Calculations on the reaction O-Si(SiCl3)Cl2* + OH → O-Si(SiCl3)Cl(OH)* + Cl (ligand's substitution by a radical; following O-H* + Si2Cl6 → O-Si(SiCl3)Cl2* + HCl; the grafted Si is bonded to one O of the surface; SiCl3 = trichlorosilyl) on (101) surface of α-cristobalite SiO$_2$ with 4.9 Q³ silanols per nm² (1.63 nm² cell) with HSE06-D3(BJ)//r2SCAN+rVV10 with a ωB97M-V cluster correction (remark: not checked against measurements) yield an adsorption energy prior to reaction (negative values indicate binding) of -0.12 eV, a final-state energy with the by-product desorbed, referenced to the isolated reactants of -0.80 eV, a pre-desorption reaction energy E$_{rxn}$ (vs. separated reactants) of -0.96 eV and an energy cost of releasing the product molecule from the surface into the gas phase of 0.16 eV. Calculations on the etch step (*N)2(*NH)Si(OCH3) + HF(g) → (*N)2SiF(OCH3)···*NH2 (HF adding across the Si-N back bond (to *NH)) on NH$_2$/NH-terminated β-Si$_3$N$_4$(0001) (6.0 NH$_2$/nm², 6.0 NH/nm²) (1.50 nm² cell) with r2SCAN+rVV10 (remark: not checked against measurements) yield a pre-reaction adsorption energy (negative = favorable) of -0.86 eV. With HSE06-D3(BJ)//r2SCAN+rVV10 with a ωB97M-V cluster correction, we obtain for the reaction SiH2(g) + Cl* → SiH2Cl* (insertion in a surface bond) at a surface Ge atom on Cl-terminated Ge(001)-(2×1) (2.56 nm² cell) (remark: not checked against measurements; a structure isn't fully relaxed) an adsorption energy prior to reaction, negative for binding of -0.93 eV. Calculations on the reaction Si2Cl6(g) → Si2Cl5* + Cl* (dissociative adsorption) at neighbouring atoms of two dimers in one row (bare Si and bare Si) on otherwise H-covered Si(001)-2×1 (2.36 nm² cell) with r2SCAN+rVV10 (remark: not checked against measurements) yield an adsorption energy prior to reaction, negative for binding of -0.54 eV and a product energy referenced to the separated reactants of -2.74 eV. With HSE06-D3(BJ)//r2SCAN+rVV10, we obtain for the reaction O-H* + ZnEt2 → O-ZnEt* + C2H6 (first ligand exchange) on AlN(10-10), with one OH on each top Al and one H on each top N (0.93 nm² cell) (remark: not checked against measurements) an adsorption energy prior to reaction (negative values indicate binding) of -0.97 eV, a final-state energy with the by-product desorbed, referenced to the isolated reactants of -1.46 eV, a pre-desorption reaction energy E$_{rxn}$ (vs. separated reactants) of -1.77 eV and an energy cost of releasing the product molecule from the surface into the gas phase of 0.31 eV. Calculations on the ligand transfer F* + SiCl4 → Cl* + SiFCl3, which hands Cl to a top Al atom (originally bonded to 3 O and 3 F; already with 2 Cl in place of as many F) on fluorinated alpha-Al$_2$O$_3$(0001), 15.3 F/nm² (1.37 nm² cell) with RPBE//r2SCAN+rVV10 (remark: not checked against measurements) yield a pre-reaction adsorption energy, negative for a bound state of 0.20 eV. Calculations on the etch step HBr(g) → Br (on 1 Hf) + H (on 1 O), with the surface's Hf-F and Hf-F formed, and O-Hf and Hf-F parted (HBr splitting its H-Br bond, starting over Hf and O) on fluorinated monoclinic HfO2(-111), with 18.3 F per nm² (1.31 nm² cell) with RPBE//r2SCAN+rVV10 (remark: not checked against measurements; the surface is metastable, as it has a lower form) yield a pre-reaction adsorption energy, negative for a bound state of 0.26 eV and an energy of reaction, separated reactants to product of 1.53 eV.